DFT results

At the GGA-PBEsol level, D019 Ni3Sn shows a magnetic moment of 0.00 μB/atom.